{"compound": "trigonal Nb2C (diniobium carbide)", "space_group": "P-3m1, #164", "method": "PET-MAD-S 1.6 (machine-learned potential)", "V/N [A^3/atom]": 14}
{"compound": "monoclinic WNbS2Se2", "space_group": "Cm, #8", "method": "optB88-vdW", "V/N [A^3/atom]": 20}
{"compound": "monoclinic WMoZnCdO8", "space_group": "P2, #3", "method": "PBEsol", "V/N [A^3/atom]": 12}
{"compound": "SnSSe", "space_group": "C2/m", "method": "LDA", "V/N [A^3/atom]": 23}
{"compound": "Ga4TeSe3", "space_group": "Cm", "method": "PBE+D3(BJ)", "V/N [A^3/atom]": 26}
{"compound": "orthorhombic GeSi4C", "space_group": "Imm2, #44", "method": "SevenNet-0 (machine-learned potential)", "remark": "doubtful: it relaxed to a cell whose proportions differ from the given one's by over 8%", "V/N [A^3/atom]": 16}
{"compound": "Zr2SSe3", "space_group": "Cm", "method": "rev-vdW-DF2", "V/N [A^3/atom]": 25}
{"compound": "rhombohedral In3ScO6", "space_group": "R3, #146", "method": "r²SCAN", "V/N [A^3/atom]": 13}